First-principles data

amorphous InGaZnO_x (In/Ga/Zn molar ratio 1/1/2), nearest metal to an H on metal at an O vacancy holding one H (charge -1; with two electrons trapped on metals) | LAK ΔSCF on r2SCAN geometries (remark: not checked against measurements; a learned potential made the glass; most sites may ionize in a larger cell; some sites include a lasting rearrangement of the glass; most sites are probably less stable than at charge +1) | 1σ scatter in ΔE_B(Ga 2p) over 10 sites where the atom is Ga 0.24 eV
non-crystalline Ga-Zn oxide of metal composition Ga:Zn = 1:1, nearest metal to an H on metal at an O vacancy holding one H (charge +1) | LAK ΔSCF on r2SCAN geometries (remark: not checked against measurements; a learned potential made the glass) | 1σ scatter in ΔE_B(Ga 2p) over 14 sites where the atom is Ga 0.24 eV
amorphous In-Ga-Zn oxide (In:Ga:Zn = 3:1:2), nearest metal to an H on metal at an O vacancy holding one H (charge -1; with two electrons trapped on metals) | r2SCAN ΔSCF (remark: not checked against measurements; a learned potential made the glass; most sites may ionize in a larger cell; most sites are probably less stable than at charge +1) | 1σ scatter in ΔE_B(Ga 2p) over 4 sites where the atom is Ga 0.36 eV | 1σ scatter in ΔE_B(Zn 2p) over 9 sites where the atom is Zn 0.27 eV
am-InGaZnO₄, metal atom (of those within 4 Å) whose 1s level changes most at interstitial H (charge +1) | HSE06 ΔSCF on r2SCAN geometries (remark: not checked against measurements; a learned potential made the glass; some sites include a lasting rearrangement of the glass) | 1σ scatter in ΔE_B(Ga 2p) over 26 sites where the atom is Ga 0.25 eV | 1σ scatter in ΔE_B(In 3d) over 13 sites where the atom is In 0.34 eV